Simulation summary

| compound | symmetry | case | functional | remark | result |
|---|---|---|---|---|---|
| ordered Nb2CSi0.5Sn0.5 | P-6m2, no. 187 | at the lattice parameters of Hf4C2SiSn | r2SCAN-L | - | electronic DOS in a window of about ±0.2 eV centered on the Fermi energy 0.556 states/eV per atom |
| PdCu4 | I4/m, no. 87 | [001] axis strained uniaxially by +0.75% | HSE12s | - | electronic DOS in a window of about ±0.2 eV centered on the Fermi energy 0.235 states/eV per atom; strain energy Es 0.153 meV/atom; axial stress under uniaxial loading (tensile positive) 0.438 GPa |
| Ti4InSnC2 | P-6m2, no. 187 | - | PBEsol | - | electronic DOS in a window of about ±0.2 eV centered on the Fermi energy 0.371 states/eV per atom; Hill-averaged shear modulus GH 104.8 GPa; aggregate Young's modulus Y (VRH) 252.9 GPa; elastic stiffness constant C11 295.6 GPa; elastic stiffness constant C12 80.20 GPa; elastic stiffness constant C13 68.24 GPa |
| Ti3Pt2PdIn2Al | Amm2, no. 38 | - | HSE06 | doubtful: the average over energy may be far from the value at the Fermi level itself, and can even change the other way | electronic DOS in a window of about ±0.2 eV centered on the Fermi energy 0.329 states/eV per atom |